We ran r2SCAN+rVV10 on Nb$_3$AsTe$_3$ in P6$_3$/m, hexagonal and found that its incompressibility is 76 GPa. When a Zn$_2$CdMgS$_4$(102) slab in I$\bar{4}$, tetragonal (against: Si) is calculated with HSE06, as a correction to r2SCAN+rVV10, the ionization energy (HSE06) is 6.87 eV and the electron affinity (EA) from the HSE06 hybrid functional is 3.60 eV. We ran DFT (r2SCAN) on Hf$_4$InN$_3$ in P6$_3$/mmc, hexagonal and found that its V/N is 14.1 Å³/atom. When CdPd$_3$ in I4/mmm, tetragonal is calculated with DFT (r2SCAN), the V/N is 15.9 Å³/atom.